Calculated properties

According to PET-OMat-S (machine-learned potential), GdScGa intermetallic (space group I4/mmm) has a min. optical phonon freq. at Γ (imag. as negative) of 70.89 cm-1.
At the PBEsol level, SrN$_6$ (strontium nitride) (space group P2$_1$/m) shows a min. optical phonon freq. at Γ (imag. as negative) of 60.66 cm-1, a mean electronic dielectric constant ε$_∞$ of 3.138 and a n$_{avg}$ (long-wavelength limit, mean over directions) of 1.772.